DFT results

* 2H-GaP, uniaxial strain ∥ [1-100]: +1.5%: PW91 electron effective mass m* 0.18 mₑ [lab value: unstrained GaP (zincblende, F-43m): electron mass 0.35 m_e (X minimum)]
* Mg2Hg2SeTe3 [Fmm2, orthorhombic]: PBE electron effective mass m* 0.07 mₑ
* scandium magnesium hafnium oxide (Sc2MgHfO6) [R-3, rhombohedral], external pressure of 3 GPa: PBE (remark: doubtful) electron effective mass m* 1.38 mₑ
* Cs2Zn3N2Te [P6/mmm, hexagonal]: LDA electron effective mass m* 0.22 mₑ
* Sn2Ge2SeS2Te [Pm], -0.8% uniaxial strain along [001]: LDA electron effective mass m* 0.44 mₑ
* barium strontium zirconium oxide (BaSrZr2O6) [R3m, rhombohedral], (0001) in-plane biaxial strain of +1.5%: PBEsol electron effective mass m* 0.58 mₑ
* Tl6SeO6 [R-3, rhombohedral], constrained to the Tl6TeO6 lattice: PBE electron effective mass m* 0.44 mₑ
* Ge2SiN4 [Cc, monoclinic]: PBE electron effective mass m* 0.30 mₑ
* Pb4SnTe5 [C2/m], -0.5% biaxial strain in the (100) plane: PBEsol (remark: doubtful) electron effective mass m* 0.12 mₑ
* K4PbCTe [R3m, rhombohedral]: PBE+D3(BJ) electron effective mass m* 1.57 mₑ
* potassium sodium aluminum fluoride (K2NaAlF6) [Fm-3m, cubic], (111) in-plane biaxial strain of +0.75%: PBE electron effective mass m* 0.54 mₑ
* Ga2BP3 [P3m1, trigonal]: SCAN electron effective mass m* 0.38 mₑ